- monoclinic gallium sesquioxide, substitutional N impurity at the O site, charge +2, spin 1/2, on the O site with 3 Ga at a mean 1.91 Å, about C1 symmetry, nucleus: Ga with 5 O at 1.92 to 2.09 Å and 1 N at 2.10 Å, 2.1 Å from the atom with the most spin: r2SCAN on HSE06 geometries ⁶⁹Ga nuclear quadrupole coupling eQV_zz/h -6.79 MHz, atomic spin population (Voronoi partitioning) -0.002 electrons